trigonal KCuGa2Cl8 [P-3]; r²SCAN+rVV10; mean electron effective mass 0.50 m_e
monoclinic In2HfI4Br2 [C2/m]; r²SCAN+rVV10; mean electron effective mass 1.10 m_e
LaBiF6 [Amm2]; r2SCAN; mean electron effective mass 1.20 m_e
SrO2 [C2/c]; r2SCAN; mean electron effective mass 1.10 m_e
monoclinic Cs3TiTe3 [C2/m]; r²SCAN+rVV10; mean electron effective mass 1.00 m_e
trigonal Ta3SI7 [P3m1]; r²SCAN+rVV10; mean electron effective mass 1.20 m_e
hexagonal La3CoAlS7 [P63]; r2SCAN; mean electron effective mass 35.00 m_e
CsMgPO4 [P21/c]; r2SCAN; mean electron effective mass 0.47 m_e
orthorhombic Nb3O7F [Pnma]; r2SCAN; mean electron effective mass 0.85 m_e
orthorhombic PbCdNiO4 [Imma]; r²SCAN+U; mean electron effective mass 0.25 m_e
CsRb3K2F6 [C2/m]; r2SCAN; mean electron effective mass 0.49 m_e
C14H13Ag2NO5P2 [P-1]; r²SCAN+rVV10; mean electron effective mass 2.80 m_e